Simulation summary

## molybdenum [Im$\bar{3}$m], interstitial-substitutional B-F pair, with F replacing Mo and displaced from the ideal lattice site,, 108-site supercell, 3.09 Å apart, sharing 2 host neighbours, B beside 6 Mo, F beside 5 Mo
r2SCAN results
relaxation volume difference ΔΩ$_{rel}$ (pair minus sum of isolated defects): 0.3 Å³
maximum displacement d$_{max}$ of the host atoms: 0.44 Å
QTAIM atomic charge q(B): -1.01 e
d$_{min}$(B-Mo): 1.98 Å
QTAIM atomic charge q(F): -0.80 e
d$_{min}$(F-Mo): 2.19 Å

## copper [Fm$\bar{3}$m], substitutional Zn-Cl pair (both on Cu sites), 108-site supercell, 3.60 Å apart, on lattice sites 3.57 Å apart, sharing 4 host neighbours
r2SCAN results
relaxation volume difference ΔΩ$_{rel}$ (pair minus sum of isolated defects): 0.1 Å³
maximum displacement d$_{max}$ of the host atoms: 0.10 Å
QTAIM atomic charge q(Zn): 0.25 e
d$_{min}$(Zn-Cu): 2.54 Å
Zn off-site displacement: 0.01 Å
QTAIM atomic charge q(Cl): -0.61 e

## ruthenium [P6$_3$/mmc], interstitial-substitutional C-F pair, with F replacing Ru and displaced from the ideal lattice site,, 96-site supercell, 4.79 Å apart, sharing no host neighbours, C beside 6 Ru, F beside 3 Ru
r2SCAN results
relaxation volume difference ΔΩ$_{rel}$ (pair minus sum of isolated defects): -0.8 Å³
maximum displacement d$_{max}$ of the host atoms: 0.29 Å
QTAIM atomic charge q(C): -0.80 e
d$_{min}$(C-Ru): 1.92 Å
QTAIM atomic charge q(F): -0.68 e
d$_{min}$(F-Ru): 2.16 Å